Calculated properties

monoclinic Y₆Sn₂AsTe₃ (C2/m)
functional: r2SCAN+rVV10
interband contribution to ε2 at 0.5 eV: 2.1
interband contribution to ε2 at 0.75 eV: 4.2
interband contribution to ε2 at 1 eV: 7.4
interband contribution to ε2 at 1.25 eV: 11
interband contribution to ε2 at 1.5 eV: 12
interband contribution to ε2 at 2 eV: 10

tetragonal ThSiS (I4/mmm)
functional: DFT-r2SCAN
resistivity–mean free path product along the worst axis: 266 ×10⁻¹⁶ Ω m²

trigonal Ca₂La₂Y (P3̄m1)
functional: DFT-r2SCAN
La quadrupolar coupling magnitude: 8.02 MHz
highest La NQR frequency: 1.72 MHz
Vzz(Y): 3.12 ×10²¹ V/m²
quadrupole asymmetry parameter for yttrium: 0.00

monoclinic CeNbO₄Cl (C2/m)
functional: DFT-r2SCAN
Vzz(Ce): -9.26 ×10²¹ V/m²
quadrupole asymmetry parameter for cerium: 0.75
Vzz(Nb): 8.15 ×10²¹ V/m²
quadrupole asymmetry parameter for niobium: 0.61
Nb quadrupolar coupling magnitude: 63.0 MHz
highest Nb NQR frequency: 10.2 MHz

Mn3Zn11 (Immm)
functional: DFT-r2SCAN
net magnetic moment μ: 0.00 Bohr magnetons per atom

ScInSn (P21/c)
functional: DFT-r2SCAN
interband contribution to ε2 at 0.5 eV: 59
interband contribution to ε2 at 0.75 eV: 46
interband contribution to ε2 at 1 eV: 42
interband contribution to ε2 at 1.25 eV: 39
interband contribution to ε2 at 1.5 eV: 36
interband contribution to ε2 at 2 eV: 32

orthorhombic Sr₂F₅ (Ibam)
functional: DFT-r2SCAN
remark: metallic, and in good metals electrons carry most of the heat
bulk-to-shear modulus ratio: 1.95
longitudinal speed of sound: 5.25 km/s
transverse sound velocity: 2.90 km/s
average sound velocity: 3.23 km/s
Debye temperature (ΘD): 399 K
minimum lattice thermal conductivity κ_min: 1.1 W m⁻¹ K⁻¹

orthorhombic ZnBeS₂ (Pmc2₁)
functional: DFT-r2SCAN
energy above the convex hull: 26 meV/atom
E_coh: 3.87 eV atom⁻¹
D_calc: 3.41 g/cm³

tetragonal K₂OsO₂(OH)₄ (I4/mmm)
functional: r2SCAN with spin–orbit coupling
valence-band spin splitting Δv: 0.00 meV
linear-in-k valence-band spin-splitting parameter: 0.00 eV Å
magnitude of the conduction-band spin splitting: 0.00 meV
conduction-band spin-splitting constant α: 0.00 eV Å

rhombohedral Y₈CSe₃S₄ (R3̄m)
functional: DFT-r2SCAN
shear modulus μ: 56.9 GPa
elastic modulus: 141 GPa
Poisson's ratio: 0.24
D_calc: 5.19 g/cm³
bulk modulus (K): 91.3 GPa
universal anisotropy index A^U: 0.72

tetragonal Hf₃Fe₂In (P4/mmm)
functional: DFT-r2SCAN
size of the spin moment per iron atom with spin-orbit interaction included: 1.65 μ_B
total spin moment (SOC included): 1.43 μB per formula unit

triclinic Sr₂CrN₃ (P1̄)
functional: DFT-r2SCAN
distance between the nearest chromium and nitrogen atoms: 1.70 Å
distance between the nearest strontium and nitrogen atoms: 2.63 Å

orthorhombic Mg₂CuIn₃ (Cmcm)
functional: DFT-r2SCAN
Cu 3d electron count per atom (filled states): 9.8
EF-referenced center of mass of the occupied Cu 3d partial DOS: -3.21 eV
In 5s electron count per atom (filled states): 1.4
EF-referenced center of mass of the occupied In 5s partial DOS: -5.52 eV
In 5p electron count per atom (filled states): 2.6
EF-referenced center of mass of the occupied In 5p partial DOS: -3.10 eV

tetragonal LaCuSiN (P4/nmm)
functional: DFT-r2SCAN
N quadrupolar coupling magnitude: 0.039 MHz
highest N NQR frequency: 0.029 MHz

tetragonal SrVRh₂ (P4/mmm)
functional: DFT-r2SCAN
local magnetic moment on V: 0.64 μ_B
local magnetic moment on Rh: -0.04 μ_B

monoclinic La₃Pt₄Zn₂ (C2/m)
functional: DFT-r2SCAN
Zn 3d electron count per atom (filled states): 10
EF-referenced center of mass of the occupied Zn 3d partial DOS: -7.38 eV

monoclinic Ag₃RhF₆ (P2₁/c)
functional: DFT-r2SCAN
me*: 0.53 m_e

PtC10N2H8Cl4 (P-1)
functional: r2SCAN+rVV10
me*: 2.20 m_e

orthorhombic LiBS₃ (Pnma)
functional: DFT-r2SCAN
formation enthalpy: -0.71 eV atom⁻¹

Y3Ag3In8 (Immm)
functional: DFT-r2SCAN
DOS(EF): 0.35 per eV per atom

orthorhombic La₃Ru₈B₆ (Fmmm)
functional: DFT-r2SCAN
unscreened Drude plasma energy: 2.98 eV
smallest principal value of unscreened ħω_p: 2.62 eV
position of the lowest plasmon resonance: 12.76 eV
total solar absorptance of an opaque surface: 43 %
visible light transmittance of a 10 nm film: 32 %
spectral extent of optical hyperbolicity: 0.00 eV

tetragonal Ca₆As₃O₂ (I4/mmm)
functional: DFT-r2SCAN
resistivity–mean free path product along the worst axis: 60.5 ×10⁻¹⁶ Ω m²

tetragonal HfNiPt₆ (P4/mmm)
functional: DFT-r2SCAN
V/N: 15.3 Å^3/atom

TiFeRhGa (F-43m)
functional: DFT-r2SCAN
shear modulus μ: 114 GPa
elastic modulus: 283 GPa
Poisson's ratio: 0.24
D_calc: 8.74 g/cm³
bulk modulus (K): 184 GPa
universal anisotropy index A^U: 0.05